Calculated properties

At the PBE level, a neutral antimony monovacancy in CaSb2Zn2 (P-3m1, #164) (30-atom host supercell) shows an electronic density of states near the Fermi level (within about 0.4 eV) of 0.144 states/eV per atom.
At the r2SCAN level, silicon incorporated on the aluminum sublattice in Al2NiRu (Fm-3m, #225) (substitution level 1/16) shows an electronic density of states near the Fermi level (within about 0.4 eV) of 0.376 states/eV per atom.
At the LDA level, AgAsLiSbSn (Pmm2, #25) shows an electronic density of states near the Fermi level (within about 0.4 eV) of 0.239 states/eV per atom.
At the PBE level, C2HfTa (R-3m, #166) shows an electronic density of states near the Fermi level (within about 0.4 eV) of 0.250 states/eV per atom.
According to PBEsol, a nanosheet of HfS2Sn3Te6 has an electronic density of states near the Fermi level (within about 0.4 eV) of 0.336 states/eV per atom.
According to PBEsol, a neutral Sc vacancy in Mg2Sc (P63/mmc) (24-atom cell) has an electronic density of states near the Fermi level (within about 0.4 eV) of 1.058 states/eV per atom.
According to LDA, IrCoCuAl3 (P4mm) has an electronic density of states near the Fermi level (within about 0.4 eV) of 0.331 states/eV per atom and a highest spin moment of any atom of 0.001 μB.
At the PBE level, neutral interstitial oxygen in rhodium metal (27-atom host supercell) shows an electronic density of states near the Fermi level (within about 0.4 eV) of 1.409 states/eV per atom.
At the GFN1-xTB (tight binding) level, Bi substituting for Ge (site 5 of 6) in Ge6SiC (P3m1) (1 in 24) shows an electronic density of states near the Fermi level (within about 0.4 eV) of 0.177 states/eV per atom.
At the PBE+D3 level, Se5Te3 (Pm-3m, #221) shows an electronic density of states near the Fermi level (within about 0.4 eV) of 0.560 states/eV per atom and an ω_max(Γ) of the simulation cell of 179.8 cm-1.
According to PBE+D3(BJ), a neutral sulfur monovacancy in ordered TaSe1.5S0.5 (P3m1, #156) (24-atom host supercell) has an electronic density of states near the Fermi level (within about 0.4 eV) of 0.480 states/eV per atom.
According to r2SCAN, Co3Pd (Pmm2, #25) has an electronic density of states near the Fermi level (within about 0.4 eV) of 0.719 states/eV per atom, a spin polarization P close to the Fermi level of -66.30 % and a highest spin moment of any atom of 2.006 μB.